Calculated properties

Crystal  Space group  System  Theory  Result
La₃Cu₄Zn₇  C2/m, #12  -  r²SCAN  mean Bader effective charge Q_B of La 1.40 e; mean Bader effective charge Q_B of Cu -0.59 e; mean Bader effective charge Q_B of Zn -0.26 e
Zr₅AlSn₃  P6₃/mcm, #193  -  r²SCAN  electronic DOS at the Fermi energy 0.64 per eV per atom
Ra₄Mn₃AmO₁₂  R3̄m, #166  -  r2SCAN+U  number of electrons in occupied 2p states per O atom 5.0; occupied O 2p band center relative to the valence band maximum -2.58 eV
bandylite (Cu[B(OH)₄]Cl)  -  -  r²SCAN  bulk modulus 46 GPa
MnIO₂  R3̄m, #166  -  HSE  maximum absolute local magnetic moment on Mn (atomic-sphere integration) 4.15 μ_B
InNbSeS  P3m1, #156  -  HSE  calculated band gap with SOC 0.00 eV
CuTcO₄Br  P1̄, #2  -  r²SCAN  mean atomic volume 17.3 Å3/atom
Ca₈Ir₂Sn  C2, #5  193Ir Mössbauer spectroscopy  r²SCAN  average isomer shift relative to Ir metal 2.18 mm/s
Ba₂AlPaO₆  Fm3̄m, #225  -  r2SCAN+SOC  hole-band spin splitting 0.00 meV; k-linear spin-splitting coefficient of the valence band 0.00 eV Å; spin splitting Δ_CB 0.00 meV; k-linear conduction-band spin-splitting coefficient 0.00 eV Å
Mg₂ZnWO₆  R3, #146  -  r²SCAN  E_f -2.48 eV atom⁻¹
KCe₂CuS₄  Cmcm, #63  -  r2SCAN shifted to the HSE06 gap  refractive index extrapolated to infinite wavelength 2.24; high-frequency relative permittivity 5.00; refractive index n (λ = 589 nm) 2.37; long-wavelength Δn 0.114; birefringence at 589 nm 0.127; threshold energy for direct absorption of 1 per micrometer 2.73 eV
La₂NiCu₃Ga₄  P4̄m2, #115  -  r²SCAN  La-5d N(E_F) per eV per La atom 1.14; La-4f N(E_F) per eV per La atom 0.088; Ni-3d N(E_F) per eV per Ni atom 0.84; Cu-3d N(E_F) per eV per Cu atom 0.16; Ga-4s N(E_F) per eV per Ga atom 0.047; Ga-4p N(E_F) per eV per Ga atom 0.69
WRhPt  Imm2, #44  -  r²SCAN  average QTAIM atomic volume of W 13.2 Å^3; average QTAIM atomic volume of Rh 14.5 Å^3; average QTAIM atomic volume of Pt 16.6 Å^3
CuZnF₅  C2/c, #15  -  r²SCAN  m_h* normal to the bc plane 0.96 m₀; hole effective mass along b 4.4 m₀; effective hole mass along the crystallographic c axis 12 m₀
Sc₃AsPO  P2₁/m, #11  -  r²SCAN  second-order elastic constant C46 10.7 GPa
Y₄Mg₃Ag₁₀  Cmce, #64  -  r²SCAN  mean atomic volume 20.6 Å3/atom